DFT results

According to r²SCAN+rVV10, the reaction Si-N + HF → Si-F + H-N of one molecule with one Si-N bond in glassy Si₄O₅N₂ (in the final state, for one site chosen for a low-lying TS (bond length 1.62 Å, attacked Si neighbors: 4 N, leaving N neighbors: 2 Si, Si–N–Si angle: 142°)) (remark: a learned potential made the glass; the attacked bond doesn't fully break) has a distance from the attacked Si to the leaving N of 1.82 Å, a distance from the attacked Si to the molecule's F of 1.64 Å, a distance from the molecule's F to the transferred H of 3.35 Å and a distance from the leaving N to the transferred H of 1.02 Å. At the r²SCAN+rVV10 level, the reaction Si-N + HF → Si-F + H-N of one molecule with one Si-N bond in hydrogenated amorphous silicon nitride (SiN:H) with 20% H (modelled as Si44N62H26) (at one 1.86 Å bond picked for a low product, with the attacked Si bonded to 4 N, and the leaving N to 3 Si at angles of 120° and 128° to the bond, with the molecule beside it, before it reacts) (remark: the glass is a bond-switching model) shows a distance from the attacked Si to the leaving N of 1.87 Å, a distance from the attacked Si to the molecule's F of 3.27 Å, a distance from the molecule's F to the transferred H of 0.97 Å and a distance from the leaving N to the transferred H of 2.46 Å. At the r²SCAN+rVV10 level, the reaction Si-N + CH3OH → Si-OCH3 + H-N of one molecule with one Si-N bond in hydrogenated amorphous silicon carbonitride (a-SiCN:H, 39 at.% H, Si₃₆N₂₂C₂₈H₅₄ cell) (at one 1.72 Å bond picked as typical, with the attacked Si bonded to 2 N and 2 C, and the leaving N to 3 Si at angles of 113° and 121° to the bond, with the molecule beside it, before it reacts) (remark: the glass is a bond-switching model) shows a distance from the attacked Si to the leaving N of 1.72 Å, a distance from the attacked Si to the molecule's O of 5.50 Å, a distance from the molecule's O to the transferred H of 0.97 Å and a distance from the leaving N to the transferred H of 5.65 Å. At the r²SCAN+rVV10 level, the reaction Si-N + H2O → Si-OH + H-N of one molecule with one Si-N bond in glassy Si₂N₂O (saddle-point configuration, one Si–N bond (1.88 Å) picked for low saddle-point energy, attacked Si bound to 4 N, leaving N shared by 3 Si, angles of 89° and 156° with this bond) (remark: a learned potential made the glass; other bonds change too) shows a distance from the attacked Si to the leaving N of 2.35 Å, a distance from the attacked Si to the molecule's O of 1.70 Å, a distance from the molecule's O to the transferred H of 0.97 Å and a distance from the leaving N to the transferred H of 2.15 Å. At the r²SCAN+rVV10 level, the reaction Si-N + H2 → Si-H + H-N of one molecule with one Si-N bond in amorphous SiBCN with 8% H (modelled as Si28B24N54C8H10) (at one 1.74 Å bond picked as typical, with the attacked Si bonded to 4 N, and the leaving N to 1 B and 2 Si at angles of 116° and 121° to the bond, in the product) (remark: the glass is a bond-switching model; other bonds change too; the attacked bond doesn't fully break) shows a distance from the attacked Si to the leaving N of 1.99 Å, a distance from the attacked Si to the molecule's attacking H of 1.51 Å, a distance from the molecule's attacking H to the transferred H of 3.26 Å and a distance from the leaving N to the transferred H of 1.06 Å. At the r²SCAN+rVV10 level, the reaction Si-N + HF → Si-F + H-N of one molecule with one Si-N bond in silicon-rich hydrogenated amorphous silicon nitride (SiN:H) with 13% H (modelled as Si52N56H16) (at one 1.75 Å bond picked as typical, with the attacked Si bonded to 4 N, and the leaving N to 3 Si at angles of 118° and 127° to the bond, with the molecule beside it, before it reacts) (remark: the glass is a bond-switching model) shows a distance from the attacked Si to the leaving N of 1.74 Å, a distance from the attacked Si to the molecule's F of 3.83 Å, a distance from the molecule's F to the transferred H of 0.97 Å and a distance from the leaving N to the transferred H of 3.46 Å. At the r²SCAN+rVV10 level, the reaction Si-N + H2 → Si-H + H-N of one molecule with one Si-N bond in glassy Si₃N₄ (at one 1.66 Å bond picked for a low transition state and for a low product, with the attacked Si bonded to 4 N, and the leaving N to 2 Si at an angle of 113° to the bond, with the molecule beside it, before it reacts) (remark: a learned potential made the glass) shows a distance from the attacked Si to the leaving N of 1.68 Å, a distance from the attacked Si to the molecule's attacking H of 2.01 Å, a distance from the molecule's attacking H to the transferred H of 0.76 Å and a distance from the leaving N to the transferred H of 1.79 Å.